{"formula": "ZrRuSi", "sg": "P-62m", "case": "+4.5% uniaxial strain along [11-20]", "xc": "TM", "remark": "doubtful: the k-mesh, or the interpolation on it, may be too coarse", "spectral reflectance at 589 nm [%]": 53.61, "RI at 589 nm": 4.195, "extinction coefficient k at 589 nm": 3.030}
{"formula": "Pd4Ag5", "sg": "C2/m, No. 12", "xc": "MS-PBEl", "spectral reflectance at 589 nm [%]": 60.40, "RI at 589 nm": 2.366, "extinction coefficient k at 589 nm": 3.545, "RI at 193 nm": 1.007, "extinction coefficient k at 193 nm": 1.318}
{"formula": "MgAl2O4 spinel", "case": "+1.5% uniaxial strain along [111]", "experimental value": "unstrained MgAl2O4 (spinel, Fd-3m): refractive index 1.719 (at 589 nm, natural mineral)", "xc": "r2SCAN", "spectral reflectance at 589 nm [%]": 6.567, "RI at 589 nm": 1.689, "extinction coefficient k at 589 nm": 0.000, "RI at 193 nm": 1.950, "extinction coefficient k at 193 nm": 0.145}
{"formula": "TaRu", "sg": "P4/mmm, No. 123", "case": "-1.5% uniaxial strain along [001]", "xc": "r2SCAN", "spectral reflectance at 589 nm [%]": 48.49, "RI at 589 nm": 3.909, "extinction coefficient k at 589 nm": 2.502, "RI at 193 nm": 1.540, "extinction coefficient k at 193 nm": 3.374}
{"formula": "Pd5PbP", "sg": "P4/mmm", "xc": "PBEsol", "spectral reflectance at 589 nm [%]": 62.52, "RI at 589 nm": 2.820, "extinction coefficient k at 589 nm": 3.938, "extinction coefficient k at 193 nm": 1.714}
{"formula": "Ca3Ga2O6", "sg": "I4/mmm, No. 139", "case": "+2% uniaxial strain along [100], other dimensions held", "xc": "HSE06", "spectral reflectance at 589 nm [%]": 9.460, "RI at 589 nm": 1.888, "extinction coefficient k at 589 nm": 0.000, "RI at 193 nm": 2.159, "extinction coefficient k at 193 nm": 0.239}
{"formula": "InSbSeTe2", "sg": "R3m, No. 160", "case": "at 8 GPa", "xc": "rev-vdW-DF2", "spectral reflectance at 589 nm [%]": 65.83, "RI at 589 nm": 4.452, "extinction coefficient k at 589 nm": 4.732, "RI at 193 nm": 1.370, "extinction coefficient k at 193 nm": 1.885}
{"formula": "Nb4O5", "sg": "P42/nmc, No. 137", "case": "+2.4% biaxial strain in the (100) plane, other dimensions held", "xc": "PBEsol", "spectral reflectance at 589 nm [%]": 46.50, "RI at 589 nm": 4.334, "extinction coefficient k at 589 nm": 1.988, "RI at 193 nm": 2.049, "extinction coefficient k at 193 nm": 1.263}
{"formula": "Ni3Pb", "sg": "Pm-3m", "case": "on the lattice of Pd3Pb", "xc": "r2SCAN", "spectral reflectance at 589 nm [%]": 58.50, "RI at 589 nm": 2.263, "extinction coefficient k at 589 nm": 3.341, "RI at 193 nm": 0.918, "extinction coefficient k at 193 nm": 1.971}
{"formula": "As2S3", "sg": "P21/m, No. 11", "experimental value": "As2S3 (amorphous): refractive index 2.4 (at 2000 nm)", "xc": "r2SCANh", "spectral reflectance at 589 nm [%]": 50.94, "RI at 193 nm": 1.386, "extinction coefficient k at 193 nm": 2.060}
{"formula": "Al6N2P3As", "sg": "P3m1, No. 156", "case": "at 4 GPa", "xc": "r2SCAN", "spectral reflectance at 589 nm [%]": 24.37, "RI at 589 nm": 2.949, "extinction coefficient k at 589 nm": 0.056, "RI at 193 nm": 2.124, "extinction coefficient k at 193 nm": 2.637}
{"formula": "Mg3YTe4", "sg": "Cmmm", "xc": "optPBE-vdW", "spectral reflectance at 589 nm [%]": 25.02, "RI at 589 nm": 2.977, "extinction coefficient k at 589 nm": 0.255, "RI at 193 nm": 1.154, "extinction coefficient k at 193 nm": 2.100}
{"formula": "WMo4Si3", "sg": "I4/mcm, No. 140", "case": "+0.75% shear strain between [100] and [001]", "xc": "PBEsol", "spectral reflectance at 589 nm [%]": 49.20, "RI at 589 nm": 3.626, "extinction coefficient k at 589 nm": 2.675, "RI at 193 nm": 2.336, "extinction coefficient k at 193 nm": 2.094}
{"formula": "AlIn5N5As", "sg": "P-6m2", "xc": "HLE17", "spectral reflectance at 589 nm [%]": 31.07, "RI at 589 nm": 3.260, "extinction coefficient k at 589 nm": 0.876, "RI at 193 nm": 1.866, "extinction coefficient k at 193 nm": 1.864}
{"formula": "SrCaSe4", "sg": "P4/nbm", "case": "on the lattice of SrCaTe4", "xc": "evGW0@PBEsol", "spectral reflectance at 589 nm [%]": 16.09, "RI at 589 nm": 2.340, "extinction coefficient k at 589 nm": 0.000, "RI at 193 nm": 2.034, "extinction coefficient k at 193 nm": 1.359}
{"formula": "AgSc2AlO5", "sg": "P3m1, No. 156", "xc": "AK13", "spectral reflectance at 589 nm [%]": 16.75, "RI at 589 nm": 2.319, "extinction coefficient k at 589 nm": 0.357, "RI at 193 nm": 2.484, "extinction coefficient k at 193 nm": 0.827}